## rutile SnO2 [P42/mnm], Au on Sn's site, net spin 0 μB at charge +1 and 1 μB at charge 0
HISS results
remark: this method missed its lab check
charge-state transition level (1+/0) referenced to the VBM: 2.34 eV
charge-state transition level (1+/0) under the CBM: 1.71 eV

## monoclinic zirconia [P21/c], pair made of an oxygen vacancy and a tantalum dopant on a zirconium site, ground-state structure at each charge state q
r2SCAN meta-GGA results
remark: its two charges lie on unlike sites or axes; not checked against measurements
charge-state transition level (1+/0) referenced to the VBM: 3.65 eV
pressure coefficient of ε(+1/0) − E_V: 6 meV/GPa
shift per unit pressure of the (+1/0) trap depth measured from the conduction band edge, E_C − E_T: -5 meV/GPa

## diamond cubic silicon, pair made of iron in an interstitial position and a substitutional aluminum dopant, total spin moment of 4 μB in the +1 charge state and 3 μB in the 0 charge state
HISS results
remark: this method missed its lab check
charge-state transition level (1+/0) referenced to the VBM: 0.28 eV
charge-state transition level (1+/0) under the CBM: 1.14 eV

## P on O's site in free-standing monolayer BiOCl
rev-vdW-DF2 results
remark: such values missed their lab check
charge-state transition level (1+/1-) referenced to the VBM: 1.79 eV
charge-state transition level (1+/1-) under the CBM: 0.96 eV
(+1/-1) transition level referenced to vacuum: -5.87 eV

## 2Cl_S (adjacent sites, opposite S planes) in freestanding 1L 2H-WS2
r²SCAN+rVV10 results
remark: such values missed their lab check
charge-state transition level (2+/1+) referenced to the VBM: 0.24 eV
charge-state transition level (2+/1+) under the CBM: 1.73 eV
(+2/+1) transition level referenced to vacuum: -5.71 eV
charge-state transition level (1+/0) referenced to the VBM: 0.98 eV
charge-state transition level (1+/0) under the CBM: 1.00 eV
(+1/0) transition level referenced to vacuum: -4.98 eV

## Al2SbAs [P-4m2], Ag on Al's site, an ordered alloy
HSE06 hybrid DFT results
remark: spin-orbit coupling matters here, and is left out; less sure for a partly filled d or f shell; a less sure level
charge-state transition level (0/1-) referenced to the VBM: 0.52 eV
charge-state transition level (0/1-) under the CBM: 0.82 eV

## vanadium-for-tin substitution in an isolated 1T-phase SnS2 monolayer
rev-vdW-DF2 results
remark: such values missed their lab check
charge-state transition level (2+/1+) referenced to the VBM: -0.58 eV
charge-state transition level (2+/1+) under the CBM: 2.07 eV
(+2/+1) transition level referenced to vacuum: -7.53 eV
charge-state transition level (1+/0) referenced to the VBM: 0.47 eV
charge-state transition level (1+/0) under the CBM: 1.02 eV
(+1/0) transition level referenced to vacuum: -6.48 eV

## diamond-cubic germanium [Fd-3m], pair made of a substitutional phosphorus dopant and a substitutional arsenic dopant, total spin moment of 0 μB in the +2 charge state and 1 μB in the +1 charge state
DD-r²SCAN results
remark: the pair isn't bound at some charges
charge-state transition level (2+/1+) referenced to the VBM: 0.12 eV
charge-state transition level (2+/1+) under the CBM: 0.58 eV

## InGaZnO4 [P2/m], Ga on Zn's site next to W on In's site, with its cations ordered, on the In site with 6 O neighbours at a mean 2.19 Å, net spin 1 μB at charge +3 and 2 μB at charge +2
r2SCAN meta-GGA results
remark: the pair isn't bound at some charges; this method missed its lab check
charge-state transition level (3+/2+) referenced to the VBM: 1.53 eV
charge-state transition level (3+/2+) under the CBM: 0.26 eV

## alpha-alumina [R-3c], nitrogen in an interstitial position, total spin moment of 2 μB in the +1 charge state and 1 μB in the 0 charge state
HISS results
remark: the same atoms are lower as another defect; this method missed its lab check
charge-state transition level (1+/0) referenced to the VBM: 2.97 eV
charge-state transition level (1+/0) under the CBM: 6.47 eV

## wurtzite GaN [P63mc], P on N's site next to interstitial F, net spin 0 μB at charge +3 and 1 μB at charge +2, in a metastable form at charge +2
r2SCAN meta-GGA results
remark: it has rearranged away from the named sites; one charge is never the lowest (negative U); this method missed its lab check
charge-state transition level (3+/2+) referenced to the VBM: 1.75 eV
charge-state transition level (3+/2+) under the CBM: 0.61 eV

## β-gallium oxide [C2/m], pair made of a magnesium dopant on a gallium site and a germanium dopant on a gallium site, ground-state structure at each charge state q
HSE06 hybrid DFT results
remark: not checked against measurements
charge-state transition level (1+/0) referenced to the VBM: 0.49 eV
pressure coefficient of ε(+1/0) − E_V: -10 meV/GPa
shift per unit pressure of the (+1/0) trap depth measured from the conduction band edge, E_C − E_T: 57 meV/GPa

## wurtzite aluminum nitride, pair made of a nitrogen vacancy and a gallium dopant on an aluminum site, spin-polarized, total moment 0 μB at charge state -1 and 1 μB at charge state -2, not the lowest-energy structure but a metastable one at charge state -1
r2SCAN meta-GGA results
remark: this method missed its lab check
charge-state transition level (1-/2-) referenced to the VBM: 4.50 eV
charge-state transition level (1-/2-) under the CBM: 0.41 eV

## alpha-quartz silica, pair made of an oxygen vacancy and a germanium dopant on a silicon site, total spin moment of 0 μB in the +2 charge state and 1 μB in the +1 charge state
HISS results
remark: one charge is never the lowest (negative U); an unsure charge correction; this method missed its lab check
charge-state transition level (2+/1+) referenced to the VBM: 2.96 eV
charge-state transition level (2+/1+) under the CBM: 6.02 eV

## zinc-blende gallium arsenide, iridium in an interstitial position, ground-state structure at each charge state q
r2SCAN meta-GGA results
remark: the spin is unsure
charge-state transition level (1+/0) referenced to the VBM: 0.32 eV
pressure coefficient of ε(+1/0) − E_V: -10 meV/GPa
shift per unit pressure of the (+1/0) trap depth measured from the conduction band edge, E_C − E_T: 120 meV/GPa

## ordered ZnSe0.25S0.75 [P-43m], iridium dopant on a zinc site, ordered alloy
DD-RSH-CAM results
remark: spin-orbit coupling matters here, and is left out; less sure for a partly filled d or f shell; a charge may not be stable
charge-state transition level (1-/2-) referenced to the VBM: 3.46 eV
charge-state transition level (1-/2-) under the CBM: 0.25 eV

## tausonite (strontium titanate), silver dopant on a strontium site
r²SCAN with HSE06 band edges results
remark: less sure for a partly filled d or f shell; the host's gap is unsure; this method missed its lab check
charge-state transition level (3+/1+) referenced to the VBM: 0.63 eV
charge-state transition level (3+/1+) under the CBM: 2.71 eV
charge-state transition level (1+/1-) referenced to the VBM: 0.79 eV
charge-state transition level (1+/1-) under the CBM: 2.54 eV

## α-arsenic telluride, lead dopant on an arsenic site, 4i site, CN = 3 (Te), mean d = 2.67 Å
r²SCAN+rVV10 with HSE06 band edges results
remark: not converged with the cell's size; spin-orbit coupling matters here, and is left out; a charge may not be stable; this method missed its lab check
charge-state transition level (1+/1-) referenced to the VBM: 0.09 eV
charge-state transition level (1+/1-) under the CBM: 0.67 eV

## carbon [Fd-3m], nitrogen in an interstitial position, total spin moment of 1 μB in the 0 charge state and 0 μB in the -1 charge state
HSE06 hybrid DFT results
charge-state transition level (0/1-) referenced to the VBM: 4.02 eV
charge-state transition level (0/1-) under the CBM: 1.27 eV

## zinc-blende gallium phosphide, pair made of a gallium vacancy and a nitrogen dopant on a phosphorus site, ground-state structure at each charge state q
HSE06 hybrid DFT results
remark: not checked against measurements
charge-state transition level (1-/2-) referenced to the VBM: 0.77 eV
pressure coefficient of ε(-1/-2) − E_V: -6 meV/GPa
shift per unit pressure of the (-1/-2) trap depth measured from the conduction band edge, E_C − E_T: -13 meV/GPa

## h-BN [P63/mmc], interstitial As
HSE06 hybrid DFT results
remark: a lower state may be missing; the host's gap may be too narrow; this method missed its lab check
charge-state transition level (1-/3-) referenced to the VBM: 4.61 eV
charge-state transition level (1-/3-) under the CBM: 0.91 eV

## an extra Ru atom in amorphous SiBCN with 8% H, mean over cells' lowest sites
r2SCAN meta-GGA results
remark: not checked against measurements; the glass is a bond-switching model; the guest binds to a flaw of the glass in some cells; charge or spin leaves the guest in some cells
charge-state transition level (2+/1+) referenced to the VBM: 0.61 eV
charge-state transition level (1+/0) referenced to the VBM: 0.80 eV

## 4H-silicon carbide [P63mc], pair made of a carbon interstitial and a chlorine dopant on a carbon site, at a hexagonal (h) C lattice site, total spin moment 0 μB in the +1 charge state and 1 μB in the 0 charge state, a metastable rather than ground state in the +1 charge state
HSE06 hybrid DFT results
remark: it has rearranged away from the named sites
charge-state transition level (1+/0) referenced to the VBM: 2.34 eV
charge-state transition level (1+/0) under the CBM: 0.80 eV

## zinc-blende gallium antimonide, gallium vacancy, ground-state structure at each charge state q
DD-r²SCAN results
remark: not checked against measurements
charge-state transition level (2-/3-) referenced to the VBM: 0.40 eV
pressure coefficient of ε(-2/-3) − E_V: 9 meV/GPa
shift per unit pressure of the (-2/-3) trap depth measured from the conduction band edge, E_C − E_T: 136 meV/GPa